DFT results

crystal  system  theory  remark  iridium-carbon distance in the activated complex (bond being broken) [Å]  magnitude of the imaginary vibrational wavenumber at the saddle point, slab kept rigid [cm^-1]  net Bader charge of the adsorbate at the transition state [e]  ΔE<sub>ZPE</sub>‡ for the forward reaction [eV]
CO* elimination from Ir(acac)(CO)<sub>2</sub>* to Ir(acac)(CO)* on Ir(111) precovered by 11.2 Al per nm²  1.61 nm² cell, acac: acetylacetonate  rev-vdW-DF2  the surface itself rearranges; the search may have missed a lower arrangement of the layer; a lower path, on which other bonds change too, may exist; DFT didn't follow the whole path  1.91  94  -3.33  0.00